{"formula": "In5GaP5As", "sg": "P3m1", "case": "+1% biaxial strain in the (11-20) plane", "xc": "PBEsol0", "computed energy gap [eV]": 1.38}
{"formula": "chalcopyrite-type CuPN2", "case": "(110)-plane biaxial strain: -2.4%", "xc": "r2SCAN", "computed energy gap [eV]": 2.05}